Calculations on an ordered monolayer of the thiol C6H5F9S (R-SH → RS* + H*, R = 1H,1H,2H,2H-perfluorohexyl, H* on a surface anion) on clean Cu2O(111) (1.61 molecules per square nanometre, with 1 in the computational cell) with optB88-vdW on rev-vdW-DF2 geometries (remark: not checked against measurements; a non-stoichiometric surface may be more stable; includes a rearrangement of the surface) yield an average reaction energy per adsorbate (uncoated surface and gas as reference, negative = favourable) of -2.77 eV.